G0W0 with spin-orbit coupling run on GaAl2Se3 (space group P6_3/mcm) finished: calculated energy gap = 2.6 eV
r²SCAN run on W2As3 (space group C2/m) finished: E_f = -0.1 eV atom⁻¹
PBEsol run on Sc5Zr5N4(0001) surface (space group P-3m1) finished: γ_surf = 1.6 J m-2
RPBE run on Ta2TcB2(111) surface (space group Cmmm) (remark: on (111), nearest to Tc) finished: dissociative adsorption barrier of gas-phase N2 (RPBE) = 0.11 eV
r²SCAN run on Ruddlesden–Popper Sr3Ti2O7 (space group I4/mmm) finished: surface energy weighted by Wulff facet area fractions = 0.97 J m-2, Wulff area fraction of the main facet family = 40 %, ECS flatness = 1.33, elongation of the equilibrium morphology = 1, degree of sphericity of the equilibrium crystal habit = 0.88, formation energy of a 5 nm nanoparticle = -3.288 eV atom⁻¹
r2SCAN+U run on Ca7Cu8NiO16 (space group Pmm2) finished: E_f = -1.9 eV atom⁻¹
r2SCAN+rVV10, with faces that a learned potential relaxed and DFT didn't run on Li3Cu3P2Se8 (space group I-43m) finished: formation energy of a 5 nm nanoparticle from MLIP-relaxed slabs (no DFT relaxation) = -0.412 eV atom⁻¹
r²SCAN run on La5CoGa2 (space group Pbam) finished: E_f = -0.4 eV atom⁻¹
r²SCAN run on CsTeOF5 (space group P1) finished: mass density = 4.22 g/cm^3, formation energy with respect to competing phases = -5 meV/atom, cohesive energy per atom = 3.55 eV atom⁻¹
r2SCAN+rVV10 run on Si20S39 (space group P1) finished: atomic volume = 22 A^3/atom
r2SCAN+rVV10 run on K12Cd5BeTe11 (space group P1), neutral cadmium vacancy (VCd) finished: vacancy-induced change in total magnetic moment = 0.00 Bohr magnetons
r²SCAN run on FeGa2 (space group P4/mmm), (100) surface, slab: large finished: r2SCAN-calculated carbon adsorption energy ΔE_C = 2.64 eV, r2SCAN-calculated oxygen adsorption energy ΔE_O = -0.69 eV, E_ads(C) − E_ads(O) (r2SCAN) = 3.33 eV
r²SCAN run on LiY2CuSe4 (space group Pmc2_1) finished: E_f = -1.7 eV atom⁻¹
r²SCAN run on NbGe2 (space group Fddd), elements: metals finished: lowest energy change on exchanging the positions of two dissimilar atoms = 3.69 eV
r2SCAN+rVV10 run on Cu2MgSiTe4 (space group I-4) finished: calculated Eg (direct) = 0.98 eV
r²SCAN run on InAl(PO4)2 (space group C2/m) finished: mass density = 4.24 g/cm^3, formation energy with respect to competing phases = 17 meV/atom, cohesive energy per atom = 5.50 eV atom⁻¹
r2SCAN+D4 run on As2Se3 (space group Pna2_1) finished: E_f = -0.1 eV atom⁻¹; vs experimental value: As2Se3 (phase not stated): formation enthalpy -24.5 kcal/mol (298 K)
r2SCAN+D4 run on Ho2YbN2 (space group P-3m1) (remark: 4f moments left out; the magnetic order is undecided) finished: highest magnetic moment on any atom = 0.25 Bohr magnetons, μ0M = 0.02 T, energy by which FM order is favored over the best competing order = 1 meV per magnetic atom
r²SCAN run on Li5Ta6Se12 (space group P-31m) finished: total magnetic moment per atom = 0.0 μ_B/atom
r²SCAN run on CuBeGaSe3(010) surface (space group Cm) finished: IP = 5.3 eV
r²SCAN run on Ba6Pt5Te16 (space group C2/m), neutral barium vacancy (VBa) finished: vacancy-induced change in total magnetic moment = 0.00 Bohr magnetons
r2SCAN+rVV10 run on SrCaNi2B2N2 (space group P2_1/m) finished: total magnetic moment per atom = 0.0 μ_B/atom
r²SCAN run on Mg3ZnS4 (space group Pmn21) finished: mass density = 2.53 g/cm^3, formation energy with respect to competing phases = 26 meV/atom, cohesive energy per atom = 3.78 eV atom⁻¹
r²SCAN run on ScHf2N2 (space group Immm) finished: atomic volume = 14 A^3/atom